First-principles data

ZrMnFe (Amm2) | r2SCAN | shear elastic modulus 76.3 GPa | Young's modulus E 185 GPa | Poisson's coefficient ν 0.21 | density 7.15 g/cm³ | bulk modulus under hydrostatic loading 107 GPa | universal anisotropy 0.02
La2Mg4PdAg (Amm2) | r2SCAN | shear elastic modulus 24.7 GPa | Young's modulus E 64.0 GPa | Poisson's coefficient ν 0.29 | density 4.98 g/cm³ | bulk modulus under hydrostatic loading 51.4 GPa | universal anisotropy 1.1
CrV2O5 (No. 9) | r2SCAN+U | shear elastic modulus 98.3 GPa | Young's modulus E 256 GPa | Poisson's coefficient ν 0.30 | density 4.78 g/cm³ | bulk modulus under hydrostatic loading 214 GPa | universal anisotropy 0.27
HfPd2Zn3 (No. 191) | r2SCAN | shear elastic modulus 57.2 GPa | Young's modulus E 152 GPa | Poisson's coefficient ν 0.33 | density 10.4 g/cm³ | bulk modulus under hydrostatic loading 149 GPa | universal anisotropy 0.15
BaPtSn (No. 198) | r2SCAN | shear elastic modulus 17.7 GPa | Young's modulus E 48.0 GPa | Poisson's coefficient ν 0.36 | density 8.20 g/cm³ | bulk modulus under hydrostatic loading 57.4 GPa | universal anisotropy 0.05
K2PbP4O12 (No. 82) | r2SCAN | shear elastic modulus 20.4 GPa | Young's modulus E 49.6 GPa | Poisson's coefficient ν 0.21 | density 3.53 g/cm³ | bulk modulus under hydrostatic loading 28.7 GPa | universal anisotropy 0.21; vs experimental value: density = 3.524 g/cm³ (tetragonal, X-ray diffraction)
BaMgIn2Ga (No. 119) | r2SCAN | shear elastic modulus 23.9 GPa | Young's modulus E 59.9 GPa | Poisson's coefficient ν 0.25 | density 5.50 g/cm³ | bulk modulus under hydrostatic loading 40.4 GPa | universal anisotropy 0.15
ordered In0.5Ga0.5S (No. 140) | r2SCAN | shear elastic modulus 26.6 GPa | Young's modulus E 65.0 GPa | Poisson's coefficient ν 0.22 | density 4.49 g/cm³ | bulk modulus under hydrostatic loading 38.7 GPa | universal anisotropy 0.65